DFT results

Within B3LYP-D4/C-PCM with 12 explicit outer waters, [Ge(OH)₃(H₂O)₂]+ in water (five-coordinate TBP, S = 0) is found to have a ⟨r(Ge–OOH)⟩ of 1.785 Å, a mean Ge–O(aqua) distance of 1.994 Å, an average number of hydrogen bonds donated to outer-sphere water molecules of 7 and an average hydrogen-bond number ⟨NHB⟩ (donor: outer waters, acceptor: solute) of 4.5.